Task: estimate the r2SCAN+rVV10 result for cubic Ba₆Mg₂₃ (Fm3̄m) (remark: the magnetic order is undecided).
Answer: magnetization M 0.0 μ_B/atom

Task: estimate the r²SCAN result for monoclinic magnesium sesquicarbide (Mg₂C₃) (C2/m).
Answer: average volume per atom 11 Å3/atom

Q: What does HSE give for GeSi2O6 (C2)?
A: The calculated lowest direct bandgap is 6.99 eV, the calculated E_g (with SOC) is 6.79 eV, the density ρ is 3.11 g/cm³ and the signed distance to the hull of all other phases (positive above) is 18 meV/atom.

Q: What does GW (G₀W₀@r2SCAN) give for monoclinic Na₂AsS₃ (C2/m) (start: r²SCAN)?
A: The calculated band-gap energy is 3.9 eV.

Q: What does r²SCAN give for a single ruthenium impurity atom in alpha-hafnium?
A: The solution energy of Ru on the Hf site is 0.51 eV, the Hf-site substitutional solution enthalpy of Ru at solute saturation is 2.24 eV and the relaxation volume of Ru on the Hf site is -11.7 Å^3.

Task: estimate the r²SCAN result for ilmenite-type CoMnO₃.
Answer: average volume per atom 9 Å3/atom

Q: What does r²SCAN give for tetragonal Pt₅CdP (P4/mmm)?
A: The average volume per atom is 16 Å3/atom.

Task: estimate the r²SCAN result for a (101̄1)-oriented surface of trigonal Ti₃Mn₂Rh (P3̄m1).
Answer: surface energy 2.2 J/m^2

Task: estimate the r²SCAN result for a (120)-oriented surface of triclinic BePt₇(SO₄)₈ (P1̄) (remark: perhaps lowered by a distortion).
Answer: surface energy 0.7 J/m^2

Q: What does r2SCAN+rVV10 give for orthorhombic Cs₂ZrSe₃ (Cmcm)?
A: The magnetization M is 0.0 μ_B/atom.

Q: What does r2SCAN+rVV10 give for Rb2Mn3S4 (Ibam)?
A: The B_0 is 32 GPa.

Task: estimate the r2SCAN+rVV10 result for the (110) surface of Hf2N (P42/mnm).
Answer: surface energy 2.7 J/m^2

Task: estimate the r²SCAN result for a (13̄2)-oriented surface of triclinic ScIn₃Al₈Sb₁₂ (P1).
Answer: surface energy 0.6 J/m^2

Q: What does GGA-PBEsol give for rhombohedral Ga₂Ti₅N₃ (R3̄m)?
A: The average volume per atom is 12 Å3/atom.

Task: estimate the r²SCAN result for Fe3Ni8 (C2/m).
Answer: heat of formation -0.1 eV per atom

Q: What does r²SCAN give for cubic PdIn₂ (Fm3̄m)?
A: The lowest formation energy of an A_B + B_A antisite defect pair is 1.85 eV.

Q: What does the study of adsorption in HSE06+D4 (starting from r2SCAN's structures) give for the (112) surface of CaPd2Au4 (I4/mmm)?
A: The energy change on oxygen adsorption using the HSE06 hybrid functional with Grimme's D4 dispersion is 1.53 eV.

Q: What does r²SCAN give for Ca4AgIn12 (Im-3m)?
A: The density ρ is 6.25 g/cm³, the signed distance to the hull of all other phases (positive above) is 48 meV/atom, the atomisation energy per atom is 2.73 eV per atom and the N(E_F) is 0.44 per eV per atom.

Q: What does r²SCAN give for orthorhombic NaInS₂ (Pna2₁)?
A: The heat of formation is -1.1 eV per atom.

Task: estimate the r²SCAN result for triclinic La₂₇MgIr₁₇ (P1).
Answer: heat of formation -0.7 eV per atom

Task: estimate the the study of adsorption in BEEF-vdW (on RPBE's structures) result for a (211)-oriented surface of tetragonal Ta₂Co (I4/mcm).
Answer: BEEF-vdW error estimate for E_ads(H) 0.06 eV

Q: What does r²SCAN give for hexagonal CaRh₆Si₃Sb (P6̄m2)?
A: The average volume per atom is 15 Å3/atom.

Q: What does r²SCAN give for a neutral Mo vacancy in Gd2Mo3O12 (C2/c)?
A: The M_tot(with vacancy) − M_tot(pristine) is -2 μ_B.

Q: What does r²SCAN give for scheelite gadolinium vanadate?
A: The shear modulus G is 61 GPa and the elastic modulus (E) is 162 GPa.